Relaxed structures from a DFT study of the reaction C5H15N2Si* → CH3* + C4H12N2Si* at a full inhibitor layer of tris(dimethylamino)(methyl)silane (bound by SiMe(NMe2)3 → SiC5H15N2* + C2H6N*; 1.3 per nm²) on bare Mo(110)

They can include metastable forms and reference structures, such as a clean host or a free molecule. Learned potentials proposed many of the starting structures, and made any amorphous part.

A slab (C14H42Mo88N6Si2), relaxed in r2SCAN+rVV10 with the first 44 atoms held:
152
Lattice="12.9631 0 0 -6.1003 11.8623 0 0 0 27.5" pbc="T T F"
Mo 6.482 0 6
Mo 9.15 0.539 6
Mo 11.819 1.078 6
Mo 1.525 1.618 6
Mo 4.194 2.157 6
Mo 6.863 2.696 6
Mo 9.532 3.235 6
Mo -0.762 3.774 6
Mo 1.906 4.314 6
Mo 4.575 4.853 6
Mo 7.244 5.392 6
Mo -3.05 5.931 6
Mo -0.381 6.47 6
Mo 2.288 7.01 6
Mo 4.957 7.549 6
Mo 7.625 8.088 6
Mo -2.669 8.627 6
Mo 0 9.166 6
Mo 2.669 9.706 6
Mo 5.338 10.245 6
Mo -4.957 10.784 6
Mo -2.288 11.323 6
Mo 0 0 8.223
Mo 2.669 0.539 8.223
Mo 5.338 1.078 8.223
Mo 8.007 1.618 8.223
Mo 10.676 2.157 8.223
Mo 0.381 2.696 8.223
Mo 3.05 3.235 8.223
Mo 5.719 3.774 8.223
Mo 8.388 4.314 8.223
Mo -1.906 4.853 8.223
Mo 0.763 5.392 8.223
Mo 3.431 5.931 8.223
Mo 6.1 6.47 8.223
Mo 8.769 7.01 8.223
Mo -1.525 7.549 8.223
Mo 1.144 8.088 8.223
Mo 3.813 8.627 8.223
Mo 6.482 9.166 8.223
Mo -3.813 9.706 8.223
Mo -1.144 10.245 8.223
Mo 1.525 10.784 8.223
Mo 4.194 11.323 8.223
Mo 6.876 2.691 10.437
Mo 4.944 7.554 10.437
Mo -4.957 10.79 10.442
Mo -2.287 11.317 10.442
Mo 9.171 0.548 10.463
Mo 11.831 1.094 10.47
Mo 1.534 1.609 10.462
Mo 4.199 2.165 10.467
Mo 9.529 3.239 10.457
Mo -0.784 3.776 10.457
Mo 1.896 4.305 10.454
Mo 4.572 4.852 10.472
Mo 7.248 5.393 10.472
Mo -3.04 5.94 10.454
Mo -0.36 6.468 10.457
Mo 2.29 7.006 10.457
Mo 7.62 8.079 10.467
Mo -2.678 8.636 10.462
Mo -0.012 9.151 10.47
Mo 2.648 9.696 10.463
Mo 5.357 10.268 10.465
Mo 0.362 11.839 10.465
Mo 5.348 1.057 12.539
Mo 8.343 4.298 12.548
Mo 3.476 5.946 12.548
Mo 6.472 9.188 12.539
Mo 2.664 0.521 12.56
Mo 7.995 1.615 12.574
Mo 0.433 2.678 12.618
Mo -1.9 4.876 12.572
Mo 0.757 5.368 12.572
Mo -1.576 7.567 12.618
Mo 3.824 8.63 12.574
Mo -3.807 9.723 12.56
Mo 1.549 10.787 12.572
Mo 4.171 11.321 12.572
Mo 10.625 2.174 12.706
Mo 3.088 3.203 12.692
Mo 5.7 3.79 12.675
Mo 6.12 6.455 12.675
Mo 8.731 7.042 12.692
Mo 1.195 8.07 12.706
Mo 12.946 0.023 12.767
Mo -1.127 10.222 12.767
N 4.415 3.496 14.452
N 7.405 6.749 14.452
H 4.797 1.423 14.727
H 7.021 8.823 14.726
Si -0.448 1.867 14.834
H 7.744 4.676 14.819
H 4.076 5.569 14.818
Si -0.693 8.38 14.834
H -1.331 4.378 14.91
H 0.187 5.868 14.912
N 10.77 2.442 15.013
N 1.051 7.803 15.013
N 12.645 0.056 15.095
H 9.865 4.34 15.124
H 1.954 5.904 15.126
N -0.821 10.191 15.095
H 1.191 10.861 15.09
H 4.534 11.244 15.095
C 4.653 2.343 15.314
C 7.166 7.902 15.314
H 1.749 0.274 15.445
H 9.453 0.831 15.446
C 10.8 3.859 15.411
C 4.155 4.611 15.36
C 7.666 5.635 15.36
C 1.02 6.387 15.412
H 2.371 9.413 15.443
H -2.887 9.976 15.451
H 6.135 0.136 15.748
H 8.792 2.432 15.701
H 3.029 7.81 15.701
H -4.98 10.508 15.691
C 0.286 10.938 15.699
C 5.44 11.171 15.703
H -2.256 11.603 15.696
C 9.697 1.823 15.81
C 2.125 8.421 15.809
H 5.693 10.111 15.755
C -2.042 10.543 15.839
C -5.195 11.567 15.835
H 5.543 2.494 15.944
H 3.234 4.441 15.935
H 8.587 5.805 15.934
H 6.277 7.751 15.944
H 3.79 2.147 15.972
H 8.029 8.1 15.971
H 4.977 4.742 16.078
H 6.844 5.505 16.08
H 0.372 3.682 16.346
H -1.519 6.564 16.341
H 1.433 2.292 16.433
C 0.386 2.593 16.386
C -1.529 7.653 16.384
H -2.575 7.958 16.432
H -2.02 3.975 16.495
H 0.877 6.273 16.497
H 0.504 10.581 16.716
H 5.223 11.53 16.719
H 9.964 1.782 16.876
H 1.859 8.465 16.875
H -1.928 10.34 16.912
H -5.306 11.77 16.909
H -0.107 2.277 17.315
H -1.035 7.965 17.313
